Computed values

formula & symmetry & system & method & result & measured \\
\hline
SrCl2 & P-3m1 & - & vdW-DF3-opt2 & mass density 2.83 g/cm³; energy relative to competing phases 103 meV atom⁻¹ & SrCl2 (fluorite, Fm-3m): density = 3.052 g/cm³ (300 K, X-ray) \\
Mn2O3 & Imm2 & - & r2SCAN+U & mass density 4.82 g/cm³; energy relative to competing phases 82 meV atom⁻¹; density of states at the Fermi energy 0.08 per eV per atom & Mn2O3 (phase not stated): density = 4.8 g/cm³ \\
ScHSe & P-6m2 & - & r2SCAN meta-GGA & mass density 4.98 g/cm³; energy relative to competing phases -52 meV atom⁻¹; cohesive energy E_c 4.38 eV/atom & - \\
Fe3P2O8 & P2_1/c & - & r2SCAN+U & mass density 3.53 g/cm³; energy relative to competing phases 17 meV atom⁻¹ & density = 3.94 g/cm³ (sarcopside, calculated from X-ray cell) \\
Ti2Ca2SrO7 & Cmc2_1 & - & r2SCAN meta-GGA & mass density 4.25 g/cm³; energy relative to competing phases 12 meV atom⁻¹; cohesive energy E_c 6.34 eV/atom & - \\
Ru4CaGe4Sb2 & I-42m & NM calculation & r2SCAN meta-GGA & mass density 7.92 g/cm³; cohesive energy E_c 4.75 eV/atom & - \\
CsCoO2 & Immm & - & r2SCAN+U & mass density 4.53 g/cm³; energy relative to competing phases 110 meV atom⁻¹ & - \\
K2HfTe3 & C2/m & - & DFT (PBE) & mass density 4.92 g/cm³; cohesive energy E_c 3.55 eV/atom & - \\
Pt2NpSi2 & P4/nmm & - & r2SCAN meta-GGA & mass density 12.94 g/cm³; energy relative to competing phases -49 meV atom⁻¹; cohesive energy E_c 6.03 eV/atom; density of states at the Fermi energy 0.62 per eV per atom & - \\
CrBaK2Cl6 & P-1 & - & r2SCAN+rVV10 & mass density 2.89 g/cm³; cohesive energy E_c 3.81 eV/atom & - \\
Ag3Ni2F7 & Amm2 & - & r2SCAN+U & mass density 6.02 g/cm³; energy relative to competing phases 9 meV atom⁻¹ & - \\
GaGeTe & P-3m1 & - & r2SCAN+rVV10 & mass density 5.39 g/cm³; energy relative to competing phases -2 meV atom⁻¹; cohesive energy E_c 3.48 eV/atom & GaGeTe (rhombohedral, R-3m): density = 5.3 g/cm³ (directly measured, below X-ray density) \\